Simulation summary

We ran LC-ωPBE-D3(BJ)/SMD//B3LYP-D4 with no outer waters and a literature proton hydration energy on aqueous [Ni(NH3)5(H2O)]³⁺ + e⁻ → [Ni(NH3)5(H2O)]²⁺ (remark: the same calculation in ωB97M-V/SMD missed its lab check; the method's mean absolute error on like measurements is 0.44 V) and found that its standard electrode potential vs SHE is 1.57 V.